Computed values

formula; symmetry; functional; remark; ΔE_mix vs. P4/mmm Ti3MoCu2 and P4/mmm Ti3MoNi2 [meV per atom]
Ti6Mo2Cu3Ni; I4mm, #107; AM05; doubtful: it includes the strain energy of another functional's geometry; 2.181